First-principles data

* the reaction BI3* → BI2* + I* on Mo(111): r2SCAN+rVV10//rev-vdW-DF2 (remark: the same calculation in rev-vdW-DF2 missed its lab check; no saddle was found on the path; a reactant or product has no intact minimum; further bonds break past the saddle; the top lies below the separated reactants or products) energy of the proposed path's top above the adsorbed reactant -0.02 eV, energy of the proposed path's top relative to the gas-phase reactant -2.92 eV
* dissociation of adsorbed Ir(CH2CHCH2)3 into adsorbed Ir(CH2CHCH2)2(CH2CHCH) and H on Ir(111): r2SCAN+rVV10//rev-vdW-DF2 (remark: the same calculation in rev-vdW-DF2 missed its lab check; the barrier may be too low, as DFT didn't follow the whole path; no saddle, as the path falls straight to the products) energy of the proposed path's top above the adsorbed reactant 0.20 eV, energy of the proposed path's top relative to the gas-phase reactant -1.51 eV